DFT results

## Rb₂TeN₂ [C2/c, No. 15], C(N) defect, substituted fraction x = 1/12
r2SCAN results
remark: doubtful: the cell isn't fully relaxed
total magnetization of the cell: 1 Bohr magnetons
largest single-site spin moment (m_max): 0.162 Bohr magnetons

## tetragonal BaWO₄, Ru(W) defect, x_Ru = 25%
AM05 results
total magnetization of the cell: 2 Bohr magnetons
largest single-site spin moment (m_max): 1.038 Bohr magnetons

## Ga7AlP6As2 [Cmm2], neutral P vacancy (site 3 of 3), 32-atom cell
r2SCAN results
remark: doubtful
total magnetization of the cell: 0.333 Bohr magnetons
largest single-site spin moment (m_max): 0.044 Bohr magnetons

## Cd₃Se₂Te [Fdd2, No. 43], neutral V(Cd) defect (site 3 of 3), simulation box of 24 atoms
optB88-vdW results
remark: doubtful
total magnetization of the cell: 0.178 Bohr magnetons
largest single-site spin moment (m_max): 0.041 Bohr magnetons

## Ba₃Sc₂Bi₄ [C2/m, No. 12], neutral Sc(Bi) defect (3-fold site), simulation box of 27 atoms
r2SCAN results
total magnetization of the cell: 4 Bohr magnetons
largest single-site spin moment (m_max): 0.939 Bohr magnetons

## tetragonal zircon BiVO4 [I41/amd], Ag substituting for V, 1 in 6
r2SCAN results
remark: doubtful: the moment doesn't fit the electron count, so bands are partly filled on this k-mesh
total magnetization of the cell: 1.114 Bohr magnetons
largest single-site spin moment (m_max): 0.324 Bohr magnetons

## Sr₃NiPtO₆ [R3̄c, No. 167], neutral V(Sr) defect, simulation box of 44 atoms
HSE06 results
total magnetization of the cell: 8 Bohr magnetons
largest single-site spin moment (m_max): 2.035 Bohr magnetons

## HfTi₃C₂N₂ [P4mm, No. 99], vanadium substitutional on titanium (site 1 of 3), substituted fraction x = 1/12
HISS results
total magnetization of the cell: 1.392 Bohr magnetons
largest single-site spin moment (m_max): 2.047 Bohr magnetons

## Cs₂MgCdP₂ [P4̄m2, No. 115], neutral V(P) defect, simulation box of 24 atoms
SCAN+rVV10 results
remark: doubtful
total magnetization of the cell: 0.398 Bohr magnetons
largest single-site spin moment (m_max): 0.039 Bohr magnetons

## HfPt6Cu [P4/mmm], Ni substituting for Cu, 1 in 4
r2SCAN results
remark: doubtful
total magnetization of the cell: 1.635 Bohr magnetons

## MgCd₅S₄Te₂ [P3m1, No. 156], Sb(Te) defect (next to 4 Cd), substituted fraction x = 1/8
HSE06 results
remark: doubtful
total magnetization of the cell: 0.000 Bohr magnetons
largest single-site spin moment (m_max): 0.000 Bohr magnetons

## RbSnSe₂S [P1̄, No. 2], P(Se) defect (5-fold site), substituted fraction x = 1/12
r2SCAN+D3(BJ) results
total magnetization of the cell: 1 Bohr magnetons
largest single-site spin moment (m_max): 0.351 Bohr magnetons

## WVO4 [P-421m], Nb substituting for W, 12.5% Nb
PBEsol results
remark: doubtful: the cells may be in different spin or electronic states, so their differences needn't come from the stated change
total magnetization of the cell: 4.056 Bohr magnetons

## ScOBr, Zr(Sc) defect in a sheet, substituted fraction x = 1/8
PBEsol results
remark: doubtful
total magnetization of the cell: 0.333 Bohr magnetons
largest single-site spin moment (m_max): 0.117 Bohr magnetons

## Ga₇AlP₂Sb₆ [Cm, No. 8], Sn(Ga) defect (site 4 of 7), substituted fraction x = 1/21
PBEsol results
remark: doubtful
total magnetization of the cell: 0.375 Bohr magnetons
largest single-site spin moment (m_max): 0.052 Bohr magnetons

## MnNiF₆ [R3̄, No. 148], neutral V(Ni) defect, simulation box of 32 atoms
EV93 results
remark: doubtful: the moment doesn't fit the electron count, so bands are partly filled on this k-mesh
total magnetization of the cell: 17.41 Bohr magnetons
largest single-site spin moment (m_max): 2.841 Bohr magnetons

## Hf₃SnO₈ [P2, No. 3], P(O) defect (site 1 of 4), substituted fraction x = 1/16
SCAN+rVV10 results
total magnetization of the cell: 1 Bohr magnetons
largest single-site spin moment (m_max): 0.336 Bohr magnetons

## RbAg₃Te₂ [P1̄, No. 2], Mn(Ag) defect (next to 7 Ag and 3 Te), substituted fraction x = 1/18
r2SCAN results
remark: doubtful: the moment doesn't fit the electron count, so bands are partly filled on this k-mesh
total magnetization of the cell: 4.25 Bohr magnetons
largest single-site spin moment (m_max): 4.189 Bohr magnetons

## Na₂CdMnCl₆ [R3, No. 146], neutral Mnᵢ defect, simulation box of 30 atoms
BLYP results
total magnetization of the cell: 20 Bohr magnetons
largest single-site spin moment (m_max): 4.485 Bohr magnetons

## orthorhombic BaSi₂, vanadium substitutional on silicon (site 2 of 3), substituted fraction x = 1/16
AM05 results
total magnetization of the cell: 3 Bohr magnetons
largest single-site spin moment (m_max): 2.285 Bohr magnetons

## MgVO₃ [Cmcm, No. 63], Mn(Mg) defect, substituted fraction x = 1/6
v2-sregTM results
total magnetization of the cell: 11 Bohr magnetons
largest single-site spin moment (m_max): 4.360 Bohr magnetons

## Mg2NiO3 [P-3m1], neutral Mg vacancy, 54-atom cell
PBEsol results
total magnetization of the cell: 16 Bohr magnetons
largest single-site spin moment (m_max): 1.544 Bohr magnetons

## Al2B2P3Sb [R3m], neutral P vacancy (site 3 of 3), 32-atom cell
B1WC results
total magnetization of the cell: 1 Bohr magnetons
largest single-site spin moment (m_max): 0.310 Bohr magnetons

## Ga₂Se₂Te [Cc, No. 9], neutral Te(Ga) defect (next to 3 Se and 1 Te), simulation box of 40 atoms
PBEsol results
total magnetization of the cell: 1 Bohr magnetons
largest single-site spin moment (m_max): 0.226 Bohr magnetons